Calculated properties

Compound, Space group, System, Theory, Remark, ⁹¹Zr anisotropic hyperfine coupling constant b (A∥ = a + 2b) [MHz]
monoclinic zirconium oxide, -, "nearest-neighbor C_O–Mg_Zr pair, charge +1, spin 1/2, on the O site with 3 Zr at a mean 2.09 Å, about C1 symmetry, nucleus: Zr with 7 O at 2.05 to 2.30 Å, 3.0 Å from the atom with the most spin", PBEsol on HSE06 geometries, this charge is never the stable one; the isotropic part lacks core polarization, -3.75
zircon-type ZrSiO4, -, "nearest-neighbor P_Si–V_O pair, charge 0, spin 1/2, about Cs symmetry, nucleus: Zr with 7 O at 2.15 to 2.29 Å, with the most spin", DD-PBE0 on HSE06 geometries, "hardly checked against measurements for such a metal; the orbital term is left out, and may be large; the isotropic part lacks core polarization", -15.9
monoclinic HfO2, P21/c, "Y on Hf's site next to Zr on Hf's site, charge +1, spin 1, about C1 symmetry, nucleus: Zr with 7 O at 2.00 to 2.27 Å, part of the defect, 3.65 Å from the atom with the most spin", r2SCAN on HSE06 geometries, the isotropic part lacks core polarization; in a test radical the isotropic part was over 25% off the all-electron value, -0.06
corundum (aluminium oxide), -, "nearest-neighbor Si_Al–Zr_Al pair, charge -1, spin 1/2, about C1 symmetry, nucleus: Zr with 6 O at 2.10 to 2.23 Å, part of the defect and with the most spin", r2SCAN on HSE06 geometries, "hardly checked against measurements for such a metal; this charge is never the stable one; the orbital term is left out, and may be large; the isotropic part lacks core polarization; in a test radical the isotropic part was over 25% off the all-electron value", -18.8
hafnium zirconate (HfZrO4), Pc, "nearest-neighbor La_Zr–Ta_Hf pair, polar orthorhombic phase, Hf and Zr in alternate (001) planes, charge +1, spin 1/2, about C1 symmetry, nucleus: Zr with 7 O at 2.02 to 2.27 Å, 2.12 Å from the atom with the most spin", HSE06 hybrid DFT, "a lower, rearranged state exists; the isotropic part lacks core polarization", -0.85
aluminium nitride (AlN), -, "nearest-neighbor Zr_Al–V_N pair, charge 0, spin 1, about Cs symmetry, nucleus: Zr with 4 N at 2.10 to 2.86 Å, part of the defect and with the most spin", r2SCAN on HSE06 geometries, "hardly checked against measurements for such a metal; the orbital term is left out, and may be large; the isotropic part lacks core polarization; in a test radical the isotropic part was over 25% off the all-electron value", -6.65